Simulation summary

* an O vacancy with added F near the interface of amorphous HfO2 on amorphous SiO2, 5.5 Å into the amorphous SiO2 from interface 1: r2SCAN (remark: one site in one model; not checked against measurements) F dissociation energy to interstitial F 4.8 Å into a-SiO2, EF at the VBM of a-HfO2 4.83 eV, Eb (positive if bound) vs. interstitial F 4.8 Å into amorphous SiO2, EF at mid-gap of amorphous HfO2 1.63 eV, energy to release F to an interstitial site 4.8 Å into amorphous SiO2, Fermi level at the CBM of amorphous HfO2 -0.54 eV